With r²SCAN, we obtain for LaGdPt (space group Pnma) a mean atomic volume of 27.2 A^3/atom.

Calculations on Cs2LaBiTe4 (space group R-3m) with HSE06+D3 yield a mean atomic volume of 39.4 A^3/atom.